| Formula | Space group | Method | ΔHf [eV atom⁻¹] |
|---|---|---|---|
| Sc₂InGaO₆ | R3, #146 | DFT (LDA) | -3.02 |